{"compound": "amorphous InGaZnO4 with a low mass density of 5.24 g cm⁻³", "system": "O atom (bonded to 3 In; 2.48 Å from the defect) at interstitial H (charge +1; as a hydroxyl; nearest metals Zn at 2.4 Å, In at 2.6 Å, Zn at 2.6 Å, Zn at 2.8 Å and In at 2.9 Å)", "method": "r2SCAN", "remark": "such values missed their lab check; a learned potential made the glass", "electric quadrupole coupling constant C_Q of the O-17 nucleus [MHz]": 4.94, "quadrupolar asymmetry parameter η_Q": 0.55}